Calculated properties

crystal  method  result
GaAs0.875Sb0.125/InAs on InP(001)  HSE06 + spin-orbit coupling  CBO (InAs relative to GaAs<sub>0.875</sub>Sb<sub>0.125</sub>) -0.352 eV; VBO (GaAs<sub>0.875</sub>Sb<sub>0.125</sub> relative to InAs) 0.102 eV; calculated E<sub>g</sub>(GaAs<sub>0.875</sub>Sb<sub>0.125</sub>) 0.569 eV; calculated E<sub>g</sub>(InAs) 0.319 eV
Al<sub>0.0625</sub>Ga<sub>0.9375</sub>N/Al<sub>0.25</sub>Ga<sub>0.75</sub>N heterojunction, pseudomorphic on Al<sub>0.0625</sub>Ga<sub>0.9375</sub>N(0001)  HSE06 + spin-orbit coupling  CBO (Al<sub>0.25</sub>Ga<sub>0.75</sub>N relative to Al<sub>0.0625</sub>Ga<sub>0.9375</sub>N) 0.215 eV; calculated E<sub>g</sub>(Al<sub>0.0625</sub>Ga<sub>0.9375</sub>N) 3.355 eV; calculated E<sub>g</sub>(Al<sub>0.25</sub>Ga<sub>0.75</sub>N) 3.709 eV